Computed values

Ir8Mg3Sc (P3m1, trigonal) / r2SCAN / V/N: 16.3 A^3/atom